Calculated properties

1. 5-atom silver cluster supported on clean CoSi2(111) with Si-Co-Si trilayer termination, energetically preferred flat adsorption geometry: r²SCAN+rVV10 closest Ag···Ag contact within the cluster 2.78 Å, d_min to surface Si 2.54 Å, net Bader charge of the cluster 0.01 e, total Hirshfeld spin moment of the cluster 0.0 μB, cluster–substrate binding energy excluding the relaxation of the detached cluster (positive = bound) 10.11 eV